{"formula": "SrSi", "sg": "Cmcm", "case": "(100) surface, 7.1 Å film", "xc": "PBE+D4", "workfunction [eV]": 3.33}
{"formula": "rock-salt ZrN(110)", "case": "4.8 Å thick film", "xc": "DFT-r2SCAN", "workfunction [eV]": 3.04, "measured": "ZrN (Fm-3m): work function 3.9 eV"}